Formula, Symmetry, Theory, Formation enthalpy [eV/atom]
SnGe2S3, Immm, PBE, -0.26